Crystal, Symmetry, System, Method, Remark, Result
the reaction Mo(NH2)F3* → Mo(HF)(NH)F2* on Mo/N-terminated β-Mo2N(001), -, -, harmonic transition-state theory on optB88-vdW//rev-vdW-DF2, "the same calculation in rev-vdW-DF2 missed its lab check on barriers; only an estimate, as no saddle converged", log10(kf/s⁻¹) at 200 °C -8.3; log10(kf/s⁻¹) at 300 °C -4.4; log10(kf/s⁻¹) at 400 °C -1.5; log10 of the reverse rate constant in s⁻¹ at 300 °C 13.1
reaction of adsorbed W(CH3) with adsorbed H to give adsorbed W and adsorbed CH4 on the (110) surface of tungsten, -, -, optB88-vdW//rev-vdW-DF2, "the same calculation in rev-vdW-DF2 missed its lab check; only an estimate, as no saddle converged", activation energy relative to the separately adsorbed reactants 0.86 eV
gas-phase reaction Te(NEtMe)2 → Te(NHMe)(NEtMe) + C2H4, -, -, transition-state theory on r2SCAN-D4//PBE0-D3(BJ), not checked against measurements, log10[k∞(200 °C)/s⁻¹] -13.1; log10[k∞(300 °C)/s⁻¹] -8.4; log10[k∞(400 °C)/s⁻¹] -5.2
amorphous InGaZnO4 (cooled at 3 K/ps), -, "O atom (bonded to 1 In, 1 Ga and 1 Zn; to 1 In, 2 Ga and 1 Zn without the defect; 1.93 Å from the defect) at an O vacancy (charge +2; the missing O was bonded to 1 Ga and 2 Zn; nearest metals Ga at 2.0 Å, Zn at 2.1 Å, Zn at 2.7 Å, Ga at 3.1 Å and Ga at 3.1 Å)", HSE06 on r2SCAN geometries, "such values missed their lab check; a learned potential made the glass; the structure isn't a minimum in HSE06; includes a lasting rearrangement of the glass; the sign means little, as η is near 1", nuclear quadrupole coupling constant C_Q of ¹⁷O -4.36 MHz
CHCHCHCCHC* on Rh(111), -, -, rev-vdW-DF2, -, total net Bader charge summed over the adsorbate atoms -0.71 e; ΔΦ upon adsorption (1 adsorbate per 1.01 nm²) -0.84 eV; largest harmonic frequency of the adsorbed species 3041 cm-1
Al-doped antipolar orthorhombic Pbca ZrO2 with 6.25% Al on the cation sites and 1.56% charge-compensating O vacancies on the O sites, -, "clamped to the polar phase's (001) plane at -2% biaxial strain, in its own lowest orientation, one quasi-random Zr30Al2O63 cell", HSE06 on r2SCAN+rVV10 geometries, not checked against measurements, energy referenced to the polar Pca21 film -7.9 meV per formula unit
tungsten monocarbide, P-6m2, "freestanding NW (wire axis ∥ [2-1-10], D = 1.21 nm), 32 atoms per repeat, as W16C16", r²SCAN, "magnetic here, unlike the bulk, perhaps spuriously; functionals differ widely on its moments; its moments gain little, and may vanish with more k-points", Fermi-level DOS per atom 0.373 states/(eV atom)
tetragonal (P42/nmc) ZrO2 with Ba on 3.12% of the cation sites and compensating vacancies on 1.56% of the O sites, -, "clamped to the polar phase's (111) plane at +2% biaxial strain, in its own lowest orientation, one quasi-random Zr31BaO63 cell", r2SCAN+rVV10, "not checked against measurements; the tetragonal cell is distorted, and is tetragonal only on average", "pseudocubic lattice parameter, shortest axis 5.133 angstrom; bpc (apc ≤ bpc ≤ cpc) 5.156 angstrom; longest pseudocubic lattice constant 5.238 angstrom"
HfB2, P6/mmm, "Cu migration by the vacancy mechanism, on Hf's site, paired with a vacancy of Hf", RPBE on r2SCAN geometries, not checked against measurements; an upper bound; activation energies built on it missed their lab check, "in-plane migration barrier, (001) plane 4.34 eV; upper bound on the barrier to 3D long-range migration, Em 8.25 eV; maximum saddle-point energy of the dopant-moving jumps, with the lowest dopant–vacancy pair as zero 0.15 eV"
Li, Im-3m, "(111) top surface, current along [10-1], single crystal with fully diffuse surfaces", r2SCAN + a Boltzmann size-effect model, -, resistivity at 295 K for a film thickness of 5 nm 23.5 μΩ-cm; resistivity at 295 K for a film thickness of 10 nm 17.1 μΩ-cm; resistivity at 295 K for a film thickness of 20 nm 13.5 μΩ-cm
sapphire (aluminium oxide), -, "magnesium-vacancy pair (Mg_{Al}–V_{Al}), charge -1, spin 1/2, about C1 symmetry, nucleus: O with 3 Al at 1.82 to 1.94 Å and 1 Mg at 1.94 Å, 2.69 Å from the atom with the most spin", HSE06, the ground state is unsure, isotropic hyperfine parameter a for ¹⁷O -3.04 MHz; A_dip(¹⁷O) (A∥ = A_iso + 2A_dip) -3.22 MHz; ¹⁷O quadrupole coupling constant 2.27 MHz; EFG asymmetry (Vxx − Vyy)/Vzz 0.61; spin density integrated over the atom's Voronoi cell 0.016 electrons; l = 0 projected spin population in the atom's PAW sphere 0.001 electrons
amorphous InGaZnO_x (In/Ga/Zn molar ratio 2/1/1), -, "O atom (bonded to 2 In and 1 Ga at 1.89 to 2.08 Å), defect-free, quenched sample 6", r2SCAN with semicore states, such values missed their lab check; a learned potential made the glass, nuclear quadrupole coupling constant C_Q of ¹⁷O 3.99 MHz
reaction cyclo[CH(SiI)CHCHCHCH]* → cyclo[CH(Si)CHCHCHCH]* + I* on Si-terminated hexagonal MoSi2(10-11), -, -, harmonic transition-state theory on optB88-vdW//rev-vdW-DF2, the same calculation in rev-vdW-DF2 missed its lab check on barriers; the surface itself rearranges, "log10 kb (s⁻¹ per site, unit coverages) at 300 °C 4.1"
ZnO (P63mc) with Ga on 6.25% of the Zn sites (2.6×10²¹ cm⁻³), -, "periodic array of neutral dopants, at the undoped r2SCAN lattice, no spin-orbit coupling", HSE06 on r2SCAN geometries, not checked against measurements, free electrons per dopant 1; theoretical host bandgap before doping 2.514 eV
an O vacancy with added N near the interface of amorphous Al2O3 on amorphous InGa3Zn2O8, -, 4.9 Å into the amorphous InGa3Zn2O8 from interface 1, HISS, one site in one model; shallow levels aren't counted; includes a wider rearrangement of the stack, stable charge state at the VBM of amorphous InGa3Zn2O8 3 e; thermodynamically stable charge state for EF at the a-InGa3Zn2O8 CBM -1 e
a Si vacancy near the interface of HfO2 on Si(001), -, "4.6 Å into the Si from interface 1, the upper (001) face of Si against HfO2, at a site bonded to 4 Si", r²SCAN, one site in one model; the defect moves or rebonds away from this site; not converged with the cell's size; the same calculation in HSE06 missed its lab check, "Et − Ev (0/-1), Si 0.63 eV"
nickel disilicide, Fm-3m, "freestanding 0.62-nm-thick (111)-oriented thin film, 6 atomic layers, both faces Si-terminated and cut 0.78 Å above the next Ni layer, with 8 H atoms/nm² adsorbed in an ordered layer on the top face", RPBE on rescaled r2SCAN geometries, -, "largest atomic moment, m_max 0.10 μB; minimum local magnetic moment (negative if antiparallel to the largest) 0.01 μB; summed site magnetic moments Σm_i per 7-atom cell 0.23 μB"
elemental ruthenium, P6_3/mmc, "cleavage along a (0001) plane decorated with H interstitials, 31.58 H per nm² or 2 per primitive cell of the plane, neutral cell, cut between atomic planes 2.13 Å apart", r²SCAN, -, rigid-body separation energy E_sep at a crack opening of 0.25 Å 0.367 J/m^2; rigid-body separation energy E_sep at a crack opening of 0.45 Å 0.935 J/m^2; rigid-body separation energy E_sep at a crack opening of 0.65 Å 1.531 J/m^2; rigid-body separation energy E_sep at a crack opening of 0.9 Å 2.178 J/m^2; rigid-body separation energy E_sep at a crack opening of 1.4 Å 2.985 J/m^2; rigid-body separation energy E_sep at a crack opening of 2.2 Å 3.453 J/m^2
amorphous Si3N4 with 4.3 × 10¹⁴ F/cm² and 4.3 × 10¹⁴ NH/cm², -, "reaction Hf(NMe2)4 → Hf(NMe2)3* + NMe2* (opening one of the surface's Si-N bonds; Hf(NMe2)4 = tetrakis(dimethylamido)hafnium), 1.16 nm² cell", optB88-vdW//r2SCAN+rVV10, not checked against measurements; its edge-sharing tetrahedra may be unusually reactive; one patch of a glass that a learned potential made; the slab has a lower form, "reaction energy to the adsorbed products, relative to the separated reactants -1.62 eV"
"TiN(111), with a full layer of O in the places of the next N, and H on one O in three", -, "F atom (in C4HF5, which has no bond to the surface; bonded to C; F-C 1.32 Å; one of 4 alike) of reacted hexafluorobutadiene (split into C4HF5 (with H from the slab, with no bond to the surface) and HF (with H from the slab, with no bond to the surface)), coverage 1.08 per nm²", RPBE ΔSCF on r2SCAN+rVV10 geometries, not checked against measurements; an idealized termination; other products may be lower, "F 1s binding energy shift relative to F bonded to C in gas-phase C4F6 (1.31 Å from its heavy neighbor), with the adsorbate-free surface's work function added -3.61 eV"
"Ti-segregated Mo(110)/3C-SiC(111) coincidence interface, Si-terminated", -, "most stable site, one solute atom per 0.84 nm², matched at 6:5 surface cells, rotated by 19.5°, SiC strained by 2.3% and 0.2%", r²SCAN, "an idealized interface, with no sites tried inside the SiC", nearest C neighbour distance from the Ti solute 2.48 angstrom; nearest Si neighbour distance from the Ti solute 2.63 angstrom; nearest Mo neighbour distance from the Ti solute 2.65 angstrom; Bader partial charge of the Ti impurity atom 1.26 e; Hirshfeld magnetic moment of the Ti solute 0.00 μB; Voronoi volume of the Ti solute 17.1 Å3
the gas-phase dissociation GaMeCl → GaCl + CH3, -, -, r2SCAN-D4//ωB97X-D3(BJ), not checked against measurements, bond cleavage energy at 0 K 0.87 eV
the reaction SiH2CH2CHCH2* → CH2CHCH2* + SiH2* on Ni-terminated δ-Ni2Si(100) (axes b < a < c), -, -, harmonic transition-state theory on rev-vdW-DF2, this method missed its lab check on barriers, "log10(kf/s⁻¹) at 200 °C 1.8; log10(kf/s⁻¹) at 300 °C 3.8; log10(kf/s⁻¹) at 400 °C 5.3; log10 kb (s⁻¹ per site, unit coverages) at 300 °C 6.4"
amorphous InGaZnO_x (In/Ga/Zn molar ratio 1/3/2), -, "O atom (bonded to 2 Ga and 1 Zn; 2.43 Å from the defect) at an O vacancy (charge +2; the missing O was bonded to 2 In, 1 Ga and 1 Zn; nearest metals Ga at 2.1 Å, In at 2.3 Å, Zn at 2.5 Å, In at 2.7 Å and Ga at 3.6 Å)", LAK on r2SCAN geometries, such values missed their lab check; a learned potential made the glass; includes a lasting rearrangement of the glass, nuclear quadrupole coupling constant C_Q of ¹⁷O 4.58 MHz